Simulation summary

Task: estimate the RPBE//rev-vdW-DF2 result for atomic Si adsorbed on Si-terminated tetragonal WSi2(112) (remark: the same calculation in rev-vdW-DF2 missed its lab check).
Answer: formation energy (against SiH4(g) and H2(g)) 0.05 eV

Q: What does HSE06 (relaxed in HSE06) give for an interstitial O2 molecule in a-GaZnO with Ga:Zn = 2:1 (at a site beside a void where it rests at charge 0 as a triplet O2 molecule, with O bonded to Zn at 2.34 Å, Zn at 2.48 Å, and O bonded to Zn at 2.37 Å, Fermi level at the conduction band minimum, against O2 gas) (remark: a learned potential made the glass; not checked against measurements, and a related check on crystals missed; without dispersion; one site in one model; includes a lasting rearrangement of the glass)?
A: The formation energy (charge 0) is 1.09 eV, the formation energy (charge -1) is -0.49 eV and the formation energy (charge -2) is -1.28 eV.

Task: estimate the r2SCAN result for near-interface N vacancy in Si3N4/Si(001) (2.4 Å into the amorphous Si3N4 from interface 1, at a site bonded to 3 Si, Fermi level at the VBM of Si, against N2 molecules) (remark: one site in one model; includes a wider rearrangement of the stack; not converged with the cell's size; not checked against measurements).
Answer: formation energy (charge +1) 3.28 eV

Q: What does RPBE//rev-vdW-DF2 give for cyclic C(CHCH)CHCHCHCHCH adsorbed on the Ru(10-15) surface (remark: the same calculation in rev-vdW-DF2 missed its lab check)?
A: The formation energy (against CH4(g) and H2(g)) is 8.62 eV.

Task: estimate the r2SCAN+rVV10//rev-vdW-DF2 result for Rh(PF3)3* on the Si-terminated RhSi(011) surface (MnP structure type, axes b < a < c) (remark: the same calculation in rev-vdW-DF2 missed its lab check).
Answer: formation energy (against Rh(s), HF(g), PH3(g) and H2(g)) -8.91 eV

Q: What does optB88-vdW//rev-vdW-DF2 give for Ni(cyclo[CCHCHCHCH]) adsorbed on Al/Ni-terminated NiAl(110) precovered with 3.2 I per nm² (0.94 nm² cell) (remark: the same calculation in rev-vdW-DF2 missed its lab check on clean surfaces)?
A: The formation energy (against Ni(s), CH4(g) and H2(g)) is 6.06 eV.

Task: estimate the HSE06 (relaxed in HSE06) result for Cl occupying the oxygen site in amorphous 2:3:1 In-Ga-Zn oxide (at an O site originally bonded to Ga at 1.94 Å, Ga at 2.06 Å, In at 2.23 Å, In at 2.37 Å, Fermi level at the conduction band minimum, against ½Cl2 and ½O2) (remark: a learned potential made the glass; not checked against measurements; one site in one model).
Answer: formation energy (charge +1) 2.17 eV

Q: What does rev-vdW-DF2 give for Me-amd adsorbed on Si-terminated IrSi(011) (axes b < a < c) (Me-amd: N,N'-dimethylacetamidinate) (remark: this method missed its lab check)?
A: The formation energy (against CH4(g), NH3(g) and H2(g)) is 2.43 eV.